Computed values

Q: What does r2SCAN give for carbon replacing nitrogen in wurtzite aluminum nitride (net spin 1 μB at charge 0 and 0 μB at charge -1) (remark: this level is far from its measurements; such values missed their lab check)?
A: The 0 K emission peak width (FWHM) for capture of a CBM electron by the 0 charge state is 0.57 eV.